Calculations on the reaction Ru(hfac)2(CO)2* + O* → Ru(hfac)2(CO)* + CO2* on Ru(0001) precovered with 5.0 O per nm² (1.59 nm² cell, hfac: hexafluoroacetylacetonate) with harmonic transition-state theory on rev-vdW-DF2 (remark: this method missed its lab check on clean surfaces' barriers; the barrier may be too high, as the path starts above the reactants' lowest state; a lower path, on which other bonds change too, may exist; may be too fast, as any rise to the separated fragments isn't counted) yield a log10 k_fwd (s⁻¹ per site, unit coverages) at 200 °C of -7.4, a log10 k_fwd (s⁻¹ per site, unit coverages) at 300 °C of -3.9 and a log10 k_fwd (s⁻¹ per site, unit coverages) at 400 °C of -1.4.
Calculations on the reaction Ni(CH₂CHCH₂)₂(a) → Ni(CH₂CHCH₂)(CH₂CHCH)(a) + H(a) on δ-Ni₂Si(100), Ni termination, b < a < c axis convention with rev-vdW-DF2 (remark: this method puts whole depositions too far uphill) yield a reaction energy with each species adsorbed separately of 0.28 eV.
With HSE06, we obtain for a gold-on-silicon substitution in 3C-silicon carbide (3C polytype, charge +1, spin 1, about C1 symmetry, nucleus: C with 3 Si at 1.86 to 1.90 Å and 1 Au at 2.10 Å, 3.46 Å from the atom with the most spin) (remark: the ground state is unsure) a carbon-13 contact hyperfine coupling of 12.6 MHz, an axial component b of the carbon-13 hyperfine tensor (A∥ = a + 2b) of 12.9 MHz, a site spin magnetisation (Voronoi-cell integration) of 0.293 electrons, a site-projected net spin of s character (PAW sphere) of 0.009 electrons and an atomic p spin population ρp (PAW sphere) of 0.156 electrons.
With HSE06, we obtain for a gallium-on-hafnium substitution adjacent to a nitrogen-on-oxygen substitution in ordered Hf₀.₅Zr₀.₅O₂ (space group Pc) (polar orthorhombic phase, Hf and Zr in alternate (001) planes, charge +1, spin 1/2, on the O site with 2 Hf and 1 Zr at a mean 2.11 Å, about C1 symmetry, nucleus: O with 1 N at 1.38 Å, 1 Hf at 2.14 Å and 1 Zr at 2.31 Å, 1.38 Å from the atom with the most spin) an atomic p spin population ρp (PAW sphere) of 0.089 electrons.